DFT results

According to RPBE//rev-vdW-DF2, CCHCHCHCCHCH2CO adsorbed on Rh(211) (remark: the same calculation in rev-vdW-DF2 missed its lab check) has a formation energy relative to CH4(g), H2O(g) and H2(g) of 10.37 eV.
According to ωB97M-V/SMD//B3LYP-D4, the first transition state in the aqueous cleavage of the Si-Si bond of SiF-Si at a corner of a ten-atom cage cut from silicon and capped with H, as on a (111) face (a cluster model of silicon) by HF2⁻ (3 further explicit waters, etchant at 1 mol/L, associative path; at this point: Si-F forms) has a Si–Si(leaving group) Wiberg bond index of 0.95, a charge of the central Si in Knizia's intrinsic atomic orbital scheme of 0.71 e, an IAO partial charge of the leaving silicon atom of 0.20 e and a bond order (Wiberg) of the nascent Si–F bond of 0.20.
At the rev-vdW-DF2 level, Fe adatom on free-standing 1H-TaS2 monolayer with a Ta monovacancy (initial adsorption site, periodic layer of 47 atoms per supercell) shows an adatom-side work function of 6.07 eV.
At the ωB97M-V/SMD//B3LYP-D4 with no outer waters level, the aqueous conversion of [Cu(C3H4N2)(OH)(H2O)3]⁺ (square pyramidal, doublet, ligand bound by 1 ring N, protonated at ring N) to [Cu(C3H4N2)(OH)(H2O)4]⁺ (octahedral, doublet, ligand bound by 1 ring N, protonated at ring N) (balanced by liquid water; ligand, in any protonation state: pyrazole) (remark: not checked against measurements) shows a ΔG⦵ at 25 °C of 6.6 kJ/mol.
At the RPBE level, Ru solute at the Σ9 (111)/(-1-15)[1-10] asymmetric tilt GB in fcc Cu (areal solute density 1/1.00 nm⁻²) (remark: the same calculation in r2SCAN missed its lab check) shows a solute binding energy at the most stable site relative to a substitutional site in bulk Cu, negative if bound of -0.07 eV.
At the r²SCAN+rVV10 level, polar orthorhombic (Pca21) ZrO2 with Si on 6.25% of the cation sites ((111) film at -1% biaxial strain, one quasi-random Zr30Si2O64 cell) shows a volume/cation of 33.48 Å3, a mean polar off-site displacement of the anion sublattice from fluorite of 0.219 Å and a σ_∥ (mean in-plane stress, tensile positive) of -3.9 GPa.
At the harmonic transition-state theory on optB88-vdW//rev-vdW-DF2 level, IrF2* → IrF* + F* on Ir(111) (remark: the same calculation in rev-vdW-DF2 missed its lab check on barriers) shows a log10 of the forward rate constant in s⁻¹ at 200 °C of 10.8, a log10 of the forward rate constant in s⁻¹ at 300 °C of 11.0, a log10 of the forward rate constant in s⁻¹ at 400 °C of 11.2 and a log10 of the backward rate constant in site⁻¹ s⁻¹ at 300 °C and unit coverages of 8.4.
According to ωB97X-D3(BJ), the reactant complex of the gas-phase reaction MoO2Br2 + SiH3OH → MoO(OSiH3)(OH)Br2 (singlet; second reactant: a molecular model of a lone silanol, in its smallest model; surface modeled: silica) has a r_H–O (bond cleaved in the reaction) of 0.97 Å, a MBO of the H–O bond that breaks in the reaction of 0.92, a Mo–O separation for the bond created by the reaction of 2.37 Å, a bond order (Mayer) of the Mo–O bond formed on going from reactants to products of 0.20, a H–O separation for the bond created by the reaction of 3.34 Å and a bond order (Mayer) of the H–O bond formed on going from reactants to products of 0.00.
According to HSE06-D3(BJ) on r²SCAN+rVV10 geometries, defect-free freestanding graphene with one Ne atom on it (remark: r2SCAN+rVV10 missed its lab check on the few such cases measured; bonds of the sheet break open; partly strain, at r2SCAN+rVV10's lattice constant) has an energy of the penetration transition state with respect to the free gas of 16.29 eV and a permeation barrier from the physisorbed state of 16.32 eV.
At the r²SCAN+rVV10 level, the reaction Zr* + F* + Sn(acac)2(g) → Zr(acac)* + SnF(acac)(g) at a top Zr atom (originally bonded to already come out onto the surface, 6.4 Å from its site, and has 6 F) on fluorinated monoclinic ZrO2(-111), with 18.0 F per nm² (in a rebuilt form of the surface, 1.33 nm² cell) (remark: not checked against measurements; includes a rearrangement of the surface; the surface has many rebuilt forms, and lower ones may exist; the surface is metastable, as it has a lower form) shows a reaction energy of the ligand's uptake of -1.12 eV.
According to transition-state theory on optB88-vdW//r²SCAN+rVV10, the reaction Ru(tmm)(CO)3 → Ru(tmm)(CO)2* + CO (Ru(tmm)(CO)3 = tricarbonyl(trimethylenemethane)ruthenium) at a full inhibitor layer of acetylacetone (enol) (bound by Hacac + NH2* → C5H7O2* + NH3; 3.4 per nm²), less one molecule per cell, on amorphous Si3N4 with 4.3 NH2 and 4.3 NH per nm² (1.16 nm² cell, gas at 10 Pa) (remark: not checked against measurements; from a constrained structure, not a true saddle; its edge-sharing tetrahedra may be unusually reactive; one patch of a glass that a learned potential made; the slab has a lower form; with estimated vibrations) has a log10 of net reaction events per site per second at 150 °C, disregarding competing reactions of -12.4, a log10 of net reaction events per site per second at 250 °C, disregarding competing reactions of -9.9 and a log10 of net reaction events per site per second at 350 °C, disregarding competing reactions of -8.3.
At the RPA@PBEsol//r²SCAN+rVV10 level, AlCl3/monolayer WS2, freestanding (non-dissociative adsorption, θ = 0.72 nm⁻²) (remark: not checked against measurements; counts from the monomer, though the vapour can be largely dimers) shows an E_slab+ads − E_slab − E_ads,free of -0.57 eV.
According to RPBE//r²SCAN+rVV10, the reaction Hf* + F* + H2(g) → HfH* + HF(g) at the added Hf atom (originally bonded to 6 F) on HfF4(100) slab with one more HfF4 unit (surface unit cell of 1.52 nm²) (remark: not checked against measurements) has a reaction energy of the ligand's uptake of 2.35 eV.
According to r²SCAN ΔSCF on r²SCAN+rVV10 geometries, a Cl atom (in ClMoO2; bonded to Mo, and to Hf of the surface) of reacted MoO2Cl2 (split into ClMoO2 (on Hf and O) and Cl (on Hf)) on pristine monoclinic HfO2(001) (coverage 0.95 × 10¹⁴ cm⁻²) (remark: not checked against measurements; the surface is metastable, as it has a lower form; other products may be lower) has a ΔBE(Cl 2p3/2) vs. Cl bonded to Mo in MoO2Cl2(g) of -2.67 eV, an initial-state component of the Cl 2p3/2 binding energy shift with respect to Cl bound to Mo in gaseous MoO2Cl2 of -1.39 eV and a Cl 2p3/2 BE shift due to final-state effects, referenced to Cl bound to Mo in MoO2Cl2 vapor of -1.28 eV.
At the r2SCAN level, an O atom (bonded to 2 In, 1 Ga and 1 Zn; to 1 In, 1 Ga and 2 Zn without the defect; 2.23 Å from the defect) at an O vacancy holding one H (charge -1; as H on metal; the missing O was bonded to 1 In, 1 Ga and 2 Zn; nearest metals Ga at 1.5 Å, In at 1.9 Å, Zn at 2.2 Å, In at 3.0 Å and In at 3.6 Å) in amorphous In-Ga-Zn oxide (In:Ga:Zn = 2:1:2) (remark: such values missed their lab check; a learned potential made the glass; metals trap two of the electrons, and in HSE06 such forms are almost never as stable as charge +1) shows a ¹⁷O quadrupole coupling constant (C_Q) of 2.41 MHz and an asymmetry parameter of the nuclear quadrupole interaction of 0.56.
According to PBEsol, random substitution of nitrogen by chlorine in tantalum mononitride (P-6m2) (concentration 24% on the nitrogen sublattice, 11.8 per 100 sites overall) (remark: the lattice partly rebuilt itself on relaxing; a cell changed shape, which a film might not allow; not fully relaxed) has a density of states at the Fermi level of 0.35 states/(eV atom).